Compound  Case  Functional  Remark  Result
transition state for formation of Pt(SiH3)(CH3)(CO)2 and SiH3CH3 from Pt(CH3)2(CO)2 and Si2H6 by homogeneous vapor-phase silylation  singlet channel, step 1 out of 2  ωB97X-D3(BJ)  -  r(Si–C) for the bond made in the reaction 3.01 angstrom; MBO(Si–C) for the bond formed during the reaction 0.03
the reactant complex of the gas-phase protolysis SiCl(CH3)2(N(CH3)2) + HCl → SiCl2(CH3)(N(CH3)2) + CH4  singlet  ωB97X-D3(BJ)  -  distance between the Si and C atoms whose bond is broken in the reaction 1.85 angstrom; Mayer bond order for the silicon–carbon bond that undergoes cleavage in the reaction 1.19; distance between the H and Cl atoms whose bond is broken in the reaction 1.39 angstrom; Mayer bond order for the hydrogen–chlorine bond that undergoes cleavage in the reaction 0.80; r(Si–Cl) for the bond made in the reaction 3.73 angstrom; MBO(Si–Cl) for the bond formed during the reaction 0.04
intermediate in the aqueous cleavage of the Si-C bond of Si(OH)3-CF3 (a cluster model of a low-k film, as made or after a plasma) by HF2⁻  3 further explicit waters, etchant at 1 mol/L, associative path; at this point: adduct  B3LYP-D4/C-PCM  -  Si-C bond distance (bond to the leaving group) 1.995 angstrom; length of the new Si-F bond 1.758 angstrom; entering group–reaction centre–leaving group bond angle 178 degrees
second transition state in the aqueous cleavage of the Si-C bond of SiF3-CH2Si(OH)3 (a cluster model of SiC or SiCO) by F⁻  3 further explicit waters, etchant at 1 mol/L, associative path; at this point: Si-F forms and 3 H transfers  B3LYP-D4/C-PCM  -  Si-C bond distance (bond to the leaving group) 1.923 angstrom; imag. freq. (abs. value) 186 1/cm; silicon–fluorine separation along the forming bond 2.182 angstrom; angle between the incoming and leaving groups at the reaction center 87 degrees
first intermediate in the aqueous cleavage of the Si-C bond of SiF3-CH2NH2 (a cluster model of a low-k film, as made or after a plasma) by water  3 further explicit waters, in pure water, associative path; at this point: adduct  B3LYP-D4/C-PCM  -  Si-C bond distance (bond to the leaving group) 1.895 angstrom; length of the new Si-O bond 1.674 angstrom; entering group–reaction centre–leaving group bond angle 124 degrees
intermediate in the aqueous cleavage of the Si-C bond of Si(OH)3-CH3 (a cluster model of a low-k organosilicate) by F⁻  2 further explicit waters, etchant at 1 mol/L, associative path; at this point: adduct  B3LYP-D4/C-PCM  -  Si-C bond distance (bond to the leaving group) 1.879 angstrom; length of the new Si-F bond 1.802 angstrom; entering group–reaction centre–leaving group bond angle 90 degrees
transition state of the gas-phase reaction Hf(CH3)2Cp2 + cyclo[OSiH2OSiH2OSiH2OSiH2] → Hf(OSiH2OSiH2OSiH2OSiH2(cyclo[CHCHCHCHCH]))(CH3)2Cp  singlet path; second reactant: a molecular model of a siloxane ring of four Si; surface modeled: silica  ωB97X-D3(BJ)  another of the model's groups binds in the highest saddle, which may lie too low  interatomic distance R(Si-C) of the incipient bond 2.27 angstrom; Mayer bond order of the developing silicon–carbon bond 0.50